1. B4CaNb, (11-20) slab, roughly 8 Å in thickness, outermost Ca sites occupied by Ba: DFT-PBEsol average nearest-neighbor distance 2.007 Å, vertical distance between the top and bottom atoms 8.035 Å, distance from a substituted site to the nearest host atom in the film 3.014 Å
2. SrY3In2 (Pmc21), (110) surface, 4.7 Å film: DFT-PBEsol average nearest-neighbor distance 3.099 Å, separation of the film's two opposite outermost atomic planes 3.475 Å, shortest interatomic distance d_min 3.024 Å
3. CoLaNiP2, (100) slab, roughly 8 Å in thickness, outermost La sites occupied by Sc: DFT-PBEsol average nearest-neighbor distance 2.318 Å, vertical distance between the top and bottom atoms 5.981 Å, distance from a substituted site to the nearest host atom in the film 2.770 Å
4. AuPtW(110) surface (P4/nmm), 9.8-Å-thick slab: DFT (r2SCAN) average nearest-neighbor distance 2.721 Å, separation of the film's two opposite outermost atomic planes 8.175 Å, shortest interatomic distance d_min 2.642 Å
5. CoO6Pt2, (10-10) slab, ca. 13 Å thick, in the ordered crystal's own setting, outermost O sites occupied by S: DFT-PBEsol average nearest-neighbor distance 1.951 Å, vertical distance between the top and bottom atoms 15.27 Å, distance from a substituted site to the nearest host atom in the film 2.262 Å
6. LiCrSe2 (R-3m), (11-20) surface, 3.7 Å film: DFT (r2SCAN) average nearest-neighbor distance 2.435 Å, separation of the film's two opposite outermost atomic planes 2.302 Å, shortest interatomic distance d_min 2.399 Å
7. YbF3 (ytterbium fluoride) (Pnma), (010) facet, 10.1-Å-thick slab: DFT-PBEsol average nearest-neighbor distance 2.193 Å, separation of the film's two opposite outermost atomic planes 9.239 Å, shortest interatomic distance d_min 2.161 Å
8. As2Ga3P(100) surface (C2), 17.8-Å-thick slab: DFT (r2SCAN) average nearest-neighbor distance 2.388 Å, separation of the film's two opposite outermost atomic planes 16.42 Å, shortest interatomic distance d_min 2.322 Å
9. SSnTe(110) surface (Imma), 5.5-Å-thick slab: DFT-PBEsol average nearest-neighbor distance 2.598 Å, separation of the film's two opposite outermost atomic planes 3.666 Å, shortest interatomic distance d_min 2.426 Å
10. Y8RuCu2, (110) film, about 10 Å thick (on the ordered crystal's own axes), with Lu for the outermost Y: DFT-PBEsol average nearest-neighbor distance 2.726 Å, vertical distance between the top and bottom atoms 8.841 Å, distance from a substituted site to the nearest host atom in the film 2.584 Å
11. Cu2HfSe3 (C2/m), (110) surface, 7.5 Å film: hybrid DFT (HSE06) average nearest-neighbor distance 2.393 Å, separation of the film's two opposite outermost atomic planes 8.160 Å, shortest interatomic distance d_min 2.335 Å
12. Ni2Zr2Ge3 (Cmcm), (010) surface, 8.5 Å film: DFT (r2SCAN) average nearest-neighbor distance 2.496 Å, separation of the film's two opposite outermost atomic planes 6.510 Å, shortest interatomic distance d_min 2.360 Å